Formula & Method & Remark & Result \\
\hline
vertical MoTeS/PtSe2 heterostructure of monolayers & HSE06 with r2SCAN's spin-orbit shift & - & computed band gap Eg of PtSe2 1.74 eV; computed band gap Eg of MoTeS 1.49 eV \\
PtSTe on MoSeS & HSE06 with r2SCAN's spin-orbit shift & - & computed band gap Eg of MoSeS 1.94 eV; computed band gap Eg of PtSTe 1.23 eV \\
vertical HfS2/Bi2Se3 heterostructure of monolayers & HSE06 with r2SCAN's spin-orbit shift & - & computed band gap Eg of Bi2Se3 0.915 eV; computed band gap Eg of HfS2 2.01 eV \\
vertical PtSTe/HfNBr heterostructure of monolayers & HSE06 with r2SCAN's spin-orbit shift & - & computed band gap Eg of HfNBr 2.97 eV; computed band gap Eg of PtSTe 1.23 eV \\
vertical phosphorene/ZrSSe heterostructure of monolayers & HSE06 with r2SCAN's spin-orbit shift & - & computed band gap Eg of ZrSSe 1.38 eV; computed band gap Eg of phosphorene 1.55 eV \\
vertical InOBr/WSi2N4 heterostructure of monolayers & HSE06 with r2SCAN's spin-orbit shift & - & computed band gap Eg of WSi2N4 2.73 eV; computed band gap Eg of InOBr 3.65 eV \\
vertical AlOCl/GeI2 heterostructure of monolayers & HSE06 with r2SCAN's spin-orbit shift & - & computed band gap Eg of GeI2 2.66 eV; computed band gap Eg of AlOCl 7.51 eV \\
vertical WS2/W0.25Mo0.75S2 heterostructure of monolayers & HSE06 with r2SCAN's spin-orbit shift & - & computed band gap Eg of W0.25Mo0.75S2 2.06 eV; computed band gap Eg of WS2 2.04 eV \\
PtSe2 on Mo0.75W0.25Te2 & HSE06 with r2SCAN's spin-orbit shift & - & computed band gap Eg of Mo0.75W0.25Te2 1.33 eV; computed band gap Eg of PtSe2 1.74 eV \\
vertical SrFI/InSe heterostructure of monolayers & HSE06 with r2SCAN's spin-orbit shift & - & computed band gap Eg of InSe 2.39 eV; computed band gap Eg of SrFI 5.42 eV \\
vertical MgCl2/PtTe2 heterostructure of monolayers & HSE06 with r2SCAN's spin-orbit shift & - & computed band gap Eg of PtTe2 0.646 eV; computed band gap Eg of MgCl2 7.44 eV \\
WS2 on HfSe2 & HSE06 with r2SCAN's spin-orbit shift & - & computed band gap Eg of HfSe2 1.13 eV; computed band gap Eg of WS2 2.04 eV \\
vertical HfSeS/In2Se3-oct heterostructure of monolayers & HSE06 with r2SCAN's spin-orbit shift & - & computed band gap Eg of In2Se3-oct 1.50 eV; computed band gap Eg of HfSeS 1.41 eV \\
ZrSSe on BiTeBr & HSE06 with r2SCAN's spin-orbit shift & - & computed band gap Eg of BiTeBr 1.41 eV; computed band gap Eg of ZrSSe 1.38 eV \\
vertical WSe2/BiTeBr heterostructure of monolayers & HSE06 with r2SCAN's spin-orbit shift & unreliable, as it has next to no gap & computed band gap Eg of BiTeBr 1.41 eV; computed band gap Eg of WSe2 1.72 eV \\
PtTeS on HfSeS & HSE06 with r2SCAN's spin-orbit shift & - & computed band gap Eg of HfSeS 1.41 eV; computed band gap Eg of PtTeS 1.23 eV \\
Sb2Te3 on GeH & HSE06 with r2SCAN's spin-orbit shift & - & computed band gap Eg of GeH 1.95 eV; computed band gap Eg of Sb2Te3 0.718 eV \\
vertical CaI2/SiH heterostructure of monolayers & HSE06 with r2SCAN's spin-orbit shift & - & computed band gap Eg of SiH 2.91 eV; computed band gap Eg of CaI2 4.65 eV \\
vertical Sb2Te2Se/PbI2 heterostructure of monolayers & HSE06 with r2SCAN's spin-orbit shift & - & computed band gap Eg of PbI2 2.54 eV; computed band gap Eg of Sb2Te2Se 0.762 eV \\
vertical W0.5Mo0.5Se2/WSe2 heterostructure of monolayers & HSE06 with r2SCAN's spin-orbit shift & - & computed band gap Eg of WSe2 1.72 eV; computed band gap Eg of W0.5Mo0.5Se2 1.76 eV \\
vertical PtO2/HfSe3 heterostructure of monolayers & HSE06 with r2SCAN's spin-orbit shift & - & computed band gap Eg of HfSe3 1.05 eV; computed band gap Eg of PtO2 3.43 eV \\
vertical LaOCl/MoSeTe heterostructure of monolayers & HSE06 with r2SCAN's spin-orbit shift & - & computed band gap Eg of MoSeTe 1.59 eV; computed band gap Eg of LaOCl 5.90 eV \\
vertical HfSSe/W0.25Mo0.75Te2 heterostructure of monolayers & HSE06 with r2SCAN's spin-orbit shift & - & computed band gap Eg of W0.25Mo0.75Te2 1.33 eV; computed band gap Eg of HfSSe 1.41 eV \\
vertical BN/GeI2 heterostructure of monolayers & HSE06 with r2SCAN's spin-orbit shift & - & computed band gap Eg of GeI2 2.66 eV; computed band gap Eg of BN 5.65 eV \\